DFT results

We ran optPBE-vdW on rhombohedral La-Pt-Al compound La2PtAl in R3m and found that its theoretical band gap is 0.00 eV.